When a (010)-oriented surface of GdO2 in C2/m (3.9 Å film) is calculated with DFT (r2SCAN), the largest single-site spin moment (m_max) is 6.873 μB.